| Crystal | Space group | System | Theory | Remark | Result |
|---|---|---|---|---|---|
| NiIn2 | Fm-3m | on the lattice of PdIn2 | PBEsol+DMFT | - | largest lasting magnetic moment of any d shell in the paramagnetic regime 0.057 μ_B; largest unscreened (instantaneous) d-shell local moment 0.962 μ_B; quasiparticle mass renormalisation 1.207 |
| HgZn5S3Se3 | P3m1 | - | evGW0@r²SCAN | - | calculated minimum direct energy gap 1.964 eV |
| GaBNAs | P6̄m2 | under 1.5 GPa | rev-vdW-DF2 | - | frequency of the lowest Γ-point optical mode (negative values denote imaginary frequencies) 18.08 cm⁻¹ |
| CdZn₇S₆Se₂ | P3m1 | - | Stillinger-Weber (force field) | - | V/N 21.2 Å^3/atom |
| NbTaC | P2₁/m | - | optB88-vdW | - | near-Fermi-level density of states (DOS, window half-width ≈ 0.2 eV) 0.309 states/eV per atom |
| HfZrSe₂Te₂ | Cm | (100) biaxial strain, ε = +1.5% | rVV10 | - | frequency of the lowest Γ-point optical mode (negative values denote imaginary frequencies) 52.15 cm⁻¹ |
| Li₃InAl₂S₆ | I4̄ | lattice fixed to that of Li₃InAl₂Se₆ | hybrid DFT (HSE06) | - | calculated band-gap energy 3.81 eV |
| Cu₂ZnGeTe₄ | I4̄ | - | DFT-PBEsol | - | V/N 26.6 Å^3/atom |
| YScCTe | P3̄m1 | - | DFT-PBEsol | - | calculated density 5.800 g/cm³; mean nearest-neighbour distance 2.569 Å; a-axis lattice constant 3.662 Å; c-axis length 13.48 Å; average distance from the Te site to its 6 nearest neighbors 3.005 Å |
| LaCu₄In | Cmmm | - | hybrid DFT (HSE06) | without LO-TO splitting | ω_max(Γ) 212 cm⁻¹ |
| K₄Na₂AsBi | P6̄m2 | - | SevenNet-l3i5 (machine-learned potential) | - | G_VRH 6.48 GPa; Young's modulus (Voigt–Reuss–Hill average) 16.72 GPa; elastic constant C11 24.39 GPa; elastic constant C12 13.33 GPa; elastic constant C13 6.88 GPa; elastic constant C33 19.14 GPa |
| CsTlO₂ | R3̄m | (0001) biaxial strain, ε = -2.25% | DFT-PBEsol | - | frequency of the lowest Γ-point optical mode (negative values denote imaginary frequencies) 51.81 cm⁻¹; one-third of the trace of the high-frequency dielectric tensor 5.531; zero-frequency electronic refractive index (directional average) 2.352 |
| LaV₂CoIr | Cmcm | lattice fixed to that of LaTi₂CoIr | BLYP | - | calculated band-gap energy 0.00 eV |
| Fr5CuO2Te | P4/mmm | - | DFT-PBEsol | - | calculated band-gap energy 0.29 eV |
| PbTi₂O₅ | Pmmn | - | PET-MAD-S 1.6 (machine-learned potential) | - | compression modulus 54 GPa |
| RbK3Na2As2 | P3m1 | - | PET-OMat-S (machine-learned potential) | - | compression modulus 14 GPa |